O5W2 (#10) by r2SCAN+U → shortest W–O bond length 1.79 Å